First-principles data

LaNi4Au in F-43m was studied in r2SCAN, where its CIE L* equals 82, its CIELAB red-green coordinate a* equals -1, its CIE 1976 b* coordinate equals 6 and its colour coordinate C* (CIELAB) equals 6.
orthorhombic C$_{4}$H$_{8}$ClLiO$_{2}$ in P2$_{1}$2$_{1}$2$_{1}$, orthorhombic was studied in r2SCAN+rVV10, where its E$_{form}$ equals -0.56 eV atom⁻¹.
Y4MgCo in F-43m was studied in r2SCAN, where its mean Bader basin volume V$_{Bader}$ of Y equals 23.1 Å³, its mean Bader basin volume V$_{Bader}$ of Mg equals 28.3 Å³ and its mean Bader basin volume V$_{Bader}$ of Co equals 32.8 Å³.
hexagonal Ca$_{3}$PtAl$_{3}$Ge$_{2}$ (calcium platinum aluminum germanide) in P$\bar{6}$2m, hexagonal was studied in r2SCAN, where its mean Bader basin volume V$_{Bader}$ of Ca equals 13.3 Å³, its mean Bader basin volume V$_{Bader}$ of Pt equals 38.5 Å³, its mean Bader basin volume V$_{Bader}$ of Al equals 12.3 Å³ and its mean Bader basin volume V$_{Bader}$ of Ge equals 33.3 Å³.
monoclinic intermetallic Ta$_{2}$NbW$_{8}$ in C2/m, monoclinic was studied in r2SCAN, where its elastic constant C$_{11}$ equals 476 GPa, its elastic constant C$_{12}$ equals 184 GPa, its elastic constant C$_{13}$ equals 191 GPa, its elastic constant C$_{22}$ equals 481 GPa, its elastic constant C$_{23}$ equals 188 GPa and its elastic constant C$_{33}$ equals 467 GPa.
Within r2SCAN, tetragonal intermetallic Ca$_{2}$YAu in P4mm, tetragonal is found to have a ratio of absorption cross-section to particle volume for a small sphere suspended in water at wavelengths of 400 to 700 nm of 50 μm²/μm³ and a ratio of absorption cross-section to particle volume for a small sphere suspended in water at wavelengths of 700 to 1350 nm of 6.5 μm²/μm³.
cubic intermetallic MgHfCo$_{4}$ in F$\bar{4}$3m, cubic was studied in r2SCAN, where its electron occupation of the 5d subshell per hafnium atom equals 3.4, its centroid of the occupied Hf 5d PDOS (E$_{F}$ = 0) equals -2.70 eV, its electron occupation of the 3d subshell per cobalt atom equals 7.8 and its centroid of the occupied Co 3d PDOS (E$_{F}$ = 0) equals -2.65 eV.
hexagonal intermetallic Ag$_{3}$InGa$_{3}$ in P6$_{3}$/mmc, hexagonal was studied in r2SCAN, where its ratio of absorption cross-section to particle volume for a small sphere suspended in water at wavelengths of 400 to 700 nm equals 8.6 μm²/μm³ and its ratio of absorption cross-section to particle volume for a small sphere suspended in water at wavelengths of 700 to 1350 nm equals 1.6 μm²/μm³.
tetragonal intermetallic Sc$_{4}$Ag$_{3}$Zn in P4/mmm, tetragonal was studied in r2SCAN, where its cell volume per atom equals 19.6 Å^3/atom.
Within r2SCAN, Ta3Pd2 in I4/mmm is found to have a CIE L* of 76, a CIELAB red-green coordinate a* of 2, a CIE 1976 b* coordinate of -1 and a colour coordinate C* (CIELAB) of 3.
L12 HfAl$_{3}$ in Pm$\bar{3}$m, cubic was studied in r2SCAN, where its ε″ (interband, 3 eV) equals 16 and its ε″ (interband, 5 eV) equals 11.
Within r2SCAN, 193Ir Mössbauer spectroscopy of orthorhombic intermetallic Ta$_{6}$Mo$_{5}$Ir in Immm, orthorhombic is found to have an isomeric shift of iridium referred to Ir metal of 1.19 mm/s.